We ran r²SCAN+rVV10 on PbSnScLiO6 in R3, #146 and found that its average volume per atom is 12 A^3/atom. When LuYCsF7 in Amm2, #38 is calculated with r2SCAN meta-GGA, the average volume per atom is 17 A^3/atom. When BiSbTe2S in P2/m, #10 is calculated with HSE06+D3(BJ), the average volume per atom is 29 A^3/atom. We ran LAK on Zr3ScC in Pm-3m, #221 and found that its average volume per atom is 21 A^3/atom. When LaCsSe2 in R-3m, #166 is calculated with DFT (PBEsol), the average volume per atom is 35 A^3/atom. We ran rVV10 on ZrTe2S6 in C2/m, #12 and found that its average volume per atom is 25 A^3/atom. When Pt4Hf in I4/m, #87 is calculated with DFT (PBEsol), the average volume per atom is 16 A^3/atom. We ran SG4 on LaCu2In3 in P6/mmm and found that its average volume per atom is 21 A^3/atom.